Calculated properties

Al2As2GaP (#156) by PET-MAD-S 1.6 (machine-learned potential) -> heat of formation -0.59 eV per atom
SrNi4O7 (C2/c) by PBE+U -> heat of formation -1.22 eV per atom
Pb2SSe (#166), initial space group Cm by DFT (PBEsol) (remark: doubtful: it includes the strain energy of another functional's geometry) -> heat of formation -0.54 eV per atom
Ba3I8Sn (#156) by DFT-LDA (remark: doubtful: it includes the strain energy of another functional's geometry) -> heat of formation -1.74 eV per atom
Y2AuP3 (P-6m2) by DFT (PBEsol) -> heat of formation -0.82 eV per atom
Co2NiSe4 (#227) by DFT (PBEsol) -> heat of formation -0.40 eV per atom
In5P3As2 (R3m) by DFT (PBEsol) -> heat of formation -0.19 eV per atom
Cd5HgS3Te3 (#156) by MS2 -> heat of formation -0.38 eV per atom